According to PBE+D3(BJ), NbWS$_4$ [P$\bar{6}$m2, #187] has an atomic volume of 18.0 Å³ per atom.
At the PBE level, antiperovskite CdCNi3 [Pm-3m] shows a formation enthalpy of -0.01 eV atom⁻¹.
At the Stillinger-Weber (force field) level, Hg$_2$CdSeTe$_2$ [Imm2, #44] shows an atomic volume of 31.7 Å³ per atom.
According to PBEsol, HfVO$_4$ [Cmmm, #65] (+3% biaxial strain in the (001) plane, other dimensions held) has an electronic DOS in a window of about ±0.2 eV centered on the Fermi energy of 0.645 states/eV per atom, a DOS spin polarization near E$_F$ of 100 %, a largest single-site spin moment (m$_{max}$) of 1.045 μB and a mean in-plane stress σ$_∥$ (positive = tensile) of 12.05 GPa.
At the PBE level, LaB$_2$ [P6/mmm, #191] (+1.5% biaxial strain in the (11-20) plane) shows a lowest zone-center optical phonon frequency (negative if imaginary) of 267.7 cm^-1.
At the MACE-MPA-0 (machine-learned potential) level, BaAl2SnO6 [I-42m] shows a formation enthalpy of -2.44 eV atom⁻¹.
At the r2SCAN+D3(BJ) level, ZnSiN2 [P3m1] shows a directionally averaged hole effective mass (harmonic mean) of 0.749 m_0.
According to PET-MAD-S 1.6+D3(BJ) (machine-learned potential), InGaAlN3 [P3m1] has an atomic volume of 12.3 Å³ per atom.
At the PET-OMat-S (machine-learned potential) level, C$_3$Si$_2$ [R3m, #160] shows an atomic volume of 9.9 Å³ per atom.
According to PBE, Dy$_3$Mn$_2$C$_6$ [P6$_3$/m, #176] has a length of lattice vector a of 8.094 Å and a cell parameter along the c axis of 4.966 Å.
At the PBE level, InAlO$_3$ [R3m, #160] shows an elastic constant C$_{33}$ of 302.9 GPa, an elastic constant C$_{44}$ of 101.4 GPa, a Poisson's ratio (Hill) of 0.296, a polycrystalline longitudinal sound velocity of 7.280 km s⁻¹, a transverse sound velocity v$_t$ of the polycrystalline aggregate of 3.918 km s⁻¹ and a Θ$_D$ (elastic) of 581.2 K.
At the r2SCAN level, TiWO5 [Pmm2] (-1.6% uniaxial strain along [010]) shows an atomic volume of 13.0 Å³ per atom.